First-principles data

Compound & System & Method & Theoretical Eg (direct) [eV] \\
\hline
MgCuAs (magnesium copper arsenide) & (11-20) surface slab, thickness t ≈ 8 Å (ordered-cell indices), Cd substitution at the outermost Mg sites & HSEsol+SOC & 0.674 \\